Calculated properties

orthorhombic Sn3Sc [Cmcm] by r2SCAN -> width of the hyperbolic region 0.00 eV, average interband ε₂ between 800 and 2500 nm 56
tetragonal Au4MnSc [P4/mmm] by r2SCAN -> plasma energy 4.65 eV, √⟨v_F²⟩ 6.44 ×10⁵ m/s, product of resistivity and mean free path 15.7 ×10⁻¹⁶ Ω m², minimum plasma energy ħω_p 3.45 eV, ωp,max 5.14 eV, product of bulk resistivity and mean free path (ρ0λ) along the optimal axis 13.9 ×10⁻¹⁶ Ω m²
monoclinic CrSr2Br6 [P21/c] by r2SCAN+U+rVV10 shifted to the HSE06 gap -> real part of the refractive index at 589 nm with the electric field 14° off the a axis 1.87, index of refraction along b at a wavelength of 589 nm 1.88, principal index of refraction at λ = 589 nm with vibration direction 20° from c 1.90
cubic Li13P4N10Cl3 [Fm-3m] by r2SCAN -> splitting of the top two valence bands 0.20 eV